{"formula": "Z-phase TaCrN", "sg": "P4/nmm", "case": "(101) face, 11.1 Å thick", "xc": "TM", "density of states within about 0.2 eV of the Fermi level [states/eV per atom]": 0.493}
{"formula": "Co2NiPd5", "sg": "P2/m", "xc": "PBEsol", "volume [Å³ per atom]": 13}
{"formula": "Al4Se4TeS", "sg": "Pmm2", "xc": "HSE06", "calculated band gap [eV]": 3.3}
{"formula": "HfTiTe4", "sg": "P2/m", "case": "nanosheet, 3L", "xc": "TASK", "work function [eV]": 4.7}
{"formula": "davemaoite (monocalcium silicate)", "sg": "Pm-3m", "case": "Ta_Ca, 1-in-8 replacement", "xc": "HSE06", "calculated widest gap near the Fermi level [eV]": 4.217, "net spin moment of the cell [μB]": 3, "largest spin moment on one atom [μB]": 2.165}
{"formula": "InGa3Al4Se8", "sg": "P3m1", "case": "neutral Ga-on-Se antisite (site 5 of 8), 48-atom cell", "xc": "rVV10", "remark": "doubtful: the moment doesn't fit the electron count, so bands are partly filled on this k-mesh", "net spin moment of the cell [μB]": 0.750, "largest spin moment on one atom [μB]": 0.106}
{"formula": "CaYAgAl", "sg": "F-43m", "case": "neutral V_Ag, pure-element reservoirs, 32-atom supercell", "xc": "r2SCAN", "formation energy [eV]": 1.1}
{"formula": "CrPt5", "sg": "Cmmm", "xc": "HISS", "calculated band gap [eV]": 0.0}
{"formula": "Sr2CaCu2", "sg": "P4/mbm", "xc": "SOGGA", "density of states within about 0.4 eV of the Fermi level [states/eV per atom]": 0.646}
{"formula": "CoNi2Cu2", "sg": "P-3m1", "case": "(10-10) face, 8.6 Å thick", "xc": "HSE06", "remark": "doubtful: it includes the strain energy of another functional's geometry", "surface energy [J/m²]": 1.4}
{"formula": "Ti2Pt2In", "sg": "P4/mbm", "case": "(100) surface, 3.7 Å film", "xc": "HSE06", "density of states within about 0.2 eV of the Fermi level [states/eV per atom]": 0.804}
{"formula": "CaAuBi", "sg": "Cmc21", "case": "Mg_Au, 1-in-8 replacement", "xc": "r2SCAN", "remark": "doubtful: the cells may differ in a second way, such as a distortion that only some of them made, so their differences needn't come from the stated change", "lattice constant a [Å]": 4.783, "lattice constant b [Å]": 8.351, "lattice constant c [Å]": 8.158, "change in volume per atom [%]": 3.662}
{"formula": "Ti3TaC", "sg": "C2/m", "case": "P_C, 1-in-6 replacement", "xc": "r2SCAN", "lattice constant a [Å]": 9.811, "lattice constant b [Å]": 4.365, "lattice constant c [Å]": 7.969, "mean distance from the doped site to its 6 nearest neighbours [Å]": 2.339, "change in volume per atom [%]": 2.389}
{"formula": "Sr2Au4InGa3", "sg": "P-4m2", "xc": "r2SCAN", "density of states within about 0.4 eV of the Fermi level [states/eV per atom]": 0.419}
{"formula": "YScCu2O2Se2", "sg": "P4mm", "case": "neutral Cu_Se (site 2 of 2), calculated in a cell of 32 atoms", "xc": "r²SCAN+rVV10", "calculated widest gap near the Fermi level [eV]": 0.371, "calculated gap between filled and empty levels [eV]": 0.000}
{"formula": "Bi3As5Se12", "sg": "Pm", "xc": "r2SCAN", "remark": "doubtful: the cell and its end members may not have kept one structure", "energy of mixing from Bi2Se3 and As2Se3 in the Pnma structure [meV/atom]": 27.89}
{"formula": "Ru3CoRh2Al6", "sg": "Cmmm", "case": "neutral Ru vacancy (site 2 of 2), 36-atom cell", "xc": "optB88-vdW", "density of states within about 0.4 eV of the Fermi level [states/eV per atom]": 0.460}
{"formula": "TaCuZn2", "sg": "P4mm", "case": "Hg_Zn (next to 4 Ta and 8 Zn), 1-in-16 replacement", "xc": "PBEsol", "density of states within about 0.4 eV of the Fermi level [states/eV per atom]": 0.411}
{"formula": "CdP2", "sg": "Pna21", "case": "Li substituting for Cd, 1 in 8", "xc": "r²SCAN+rVV10", "remark": "doubtful", "net spin moment of the cell [μB]": 0.036, "largest spin moment on one atom [μB]": 0.004}
{"formula": "W3MoS5Te3", "sg": "Pm", "case": "As_S (site 4 of 5), 1-in-10 replacement", "xc": "r²SCAN+D3(BJ)-ATM", "substitution energy [eV]": 2.1}
{"formula": "Y3Rh3In2", "sg": "P63/mcm", "case": "Sn_In, 1-in-8 replacement", "xc": "PET-OMAD-S (machine-learned potential)", "substitution energy [eV]": -0.3}
{"formula": "MgHfAs2", "sg": "R-3m", "case": "(11-20) surface, 9.5 Å film", "xc": "r²SCAN+D3(BJ)", "density of states within about 0.2 eV of the Fermi level [states/eV per atom]": 0.210}
{"formula": "rhombohedral Sb2Te3", "sg": "R-3m", "case": "Cu substituting for Sb, 25% Cu", "xc": "vdW-DF-cx", "calculated gap between filled and empty levels [eV]": 0.000}
{"formula": "Nb2V3Al", "sg": "R-3m", "xc": "SCAN", "density of states within about 0.4 eV of the Fermi level [states/eV per atom]": 1.056}